DFT results

When Hf on Al's site next to Sc on Al's site in wurtzite AlN (P63mc) (charge 0, spin 1/2, about C1 symmetry, nucleus: Al with 4 N at 1.84 to 1.91 Å, 3.14 Å from the atom with the most spin) is calculated with r2SCAN on HSE06 geometries, the aluminum-27 nuclear quadrupole coupling eQV_zz/h is 3.10 MHz and the net unpaired spin inside the atomic Voronoi polyhedron is 0.005 electrons.